formula & space group & case & functional & valence band maximum below the vacuum level [eV] \\
\hline
AuSnSbTe3(010) & P2_1/m & 8.6 Å film & vdW-DF2 & 4.8 \\